PBEsol predicts that FeCo2Rh in I-4m2 (on the lattice of FeIr2Rh) has a calculated band gap of 0.0 eV.
r2SCAN gives RuPd3Ir2Si3 in Amm2 a density of electronic states g(E) within roughly 0.4 eV on either side of the Fermi level of 0.615 states/eV per atom.
MACE-MPA-0 (machine-learned potential) predicts that K2AgAuSe2 in P-6m2 has a mean atomic volume of 29 Å^3/atom.
BLYP predicts that Sc2CuInO5 in P3m1 (remark: doubtful: it includes the strain energy of another functional's geometry) has a formation energy per atom of -2.3 eV/atom.
HSE06 gives CuCrTe2 in R-3m a formation energy per atom of -0.3 eV/atom.
rMS-RPBEl gives As2SSe2 in C2/m (at 1 GPa) (remark: doubtful) a strong-absorption onset (α = 10 μm⁻¹) of 1.187 eV.
SevenNet-l3i5 (machine-learned potential) gives Ir3Rh5 in P4/mmm a frequency of the lowest Γ-point optical mode (negative values denote imaginary frequencies) of 54.03 cm-1.
LDA predicts that ScMnGa in P4/nmm (remark: without LO-TO splitting) has a highest optical phonon frequency at Γ of 270 cm-1.